First-principles data

BN/Al2Se3 heterobilayer with polar α-In2Se3-type Al2Se3, √7×√7 on √3×√3 cells, rotated by 11°, the polar layer strained to fit, the polar layer's dipole away from BN, which lies on its sixfold side by r2SCAN+rVV10 (remark: not checked against measurements) => valence band edge of BN relative to the vacuum below the polar layer -4.301 eV